Computed values

| compound | system | method | remark | result |
|---|---|---|---|---|
| single oxygen vacancy with an added NH unit near the amorphous La2O3/amorphous SiO2 heterointerface | 1.8 Å into the amorphous La2O3 from interface 1 | r2SCAN | one site in one model; a metastable level in HSE06; the glass itself may hold the carrier; the passivant doesn't stay bonded at the defect; includes a wider rearrangement of the stack; an unsure charge correction; the same calculation in HSE06 missed its lab check | ε(+5/+4) − E_VBM, a-La2O3 0.95 eV |
| interstitial H atom in the vicinity of the a-La2O3/a-HfO2 interface | 5.2 Å into the amorphous HfO2 from interface 1, bonded to 1 O at charge +1, bonded to 3 Hf at charge -1 | HSE06 | one site in one model; this method missed its lab check | ε(+1/-1) − E_VBM, a-La2O3 2.98 eV; (+1/-1) charge transition level below the CBM of amorphous La2O3 1.74 eV; ε(+1/-1) − E_VBM, a-HfO2 3.66 eV; (+1/-1) charge transition level below the CBM of amorphous HfO2 1.89 eV |